Calculated properties

Compound & Symmetry & System & Method & Remark & [ρ(B) − ρ(0)]/ρ(0) (orbital, B ⊥ J, mean of three axes, Bλ = 100 T nm) [%] & [ρ(B) − ρ(0)]/ρ(0) (orbital, B ⊥ J, mean of three axes, Bλ = 1000 T nm) [%] & Longitudinal orbital MR (three-axis average, field × mean free path = 100 T nm) [%] & Longitudinal orbital MR (three-axis average, field × mean free path = 1000 T nm) [%] \\
\hline
KCu4S3 & P4/mmm & r2SCAN structure & r²SCAN + Boltzmann transport with a constant mean free path & not checked against measurements & 0.74 & 28 & 0.20 & 3.1 \\
LaNiAsO & P4/nmm, #129 & r2SCAN structure & PBEsol + Boltzmann transport with a constant mean free path & not checked against measurements & 0.52 & 33 & 0.23 & 13 \\
MgNi$_2$Sn & Fm$\bar{3}$m, #225 & r2SCAN structure & r²SCAN + Boltzmann transport with a constant mean free path & not checked against measurements & 0.77 & 19 & 0.15 & 6.2 \\
B2 MgTl & - & r2SCAN structure & LAK + Boltzmann transport with a constant mean free path & not checked against measurements & 1.7 & 41 & 0.79 & 14 \\
RbAu$_4$In$_2$ & I4/mcm, #140 & r2SCAN structure & PBEsol + Boltzmann transport with a constant mean free path & not checked against measurements & 8.6 & 160 & 5.2 & 59 \\
Ca$_3$Pd$_2$ & R$\bar{3}$, #148 & r2SCAN structure & r²SCAN + Boltzmann transport with a constant mean free path & not checked against measurements & 3.7 & 91 & 2.2 & 44 \\